DFT results

Calculations on Be2GeSiP4 (space group I-4) with HSE06 yield a calculated Eg^dir of 1.92 eV. With r²SCAN, we obtain for MgGeO3 (space group P21/c) a phononic thermal conductivity κph parallel to the crystallographic a axis at room temperature from the BTE at the r2SCAN level of 8.36 W/mK, a component of the lattice thermal conductivity tensor along b at room temperature (DFT-r2SCAN, BTE) of 7.01 W/mK, a lattice thermal conductivity κL in the c direction at room temperature from the phonon BTE with the r2SCAN functional of 10.13 W/mK, a MFP below which phonons contribute 50% of κ_lat at room temperature (r²SCAN, BTE) of 58.8 nm, an isotropic average of the lattice thermal conductivity tensor at room temperature without isotopic disorder (phonon Boltzmann equation, r2SCAN meta-GGA) of 8.42 W/mK and a relative weight of four-phonon processes in the scattering of heat-conducting phonons at room temperature (r2SCAN Boltzmann transport) of 3.5 %.